compound & symmetry & functional & mean first-shell distance ⟨R⟩ for the I site [angstrom] \\
\hline
C$_{6}$HI$_{2}$N$_{3}$O$_{6}$ & C2, no. 5 & HSE06+D3 & 2.072 \\
Au1 I4 Tl1 & C2/m, no. 12 & r²SCAN+rVV10 & 2.656 \\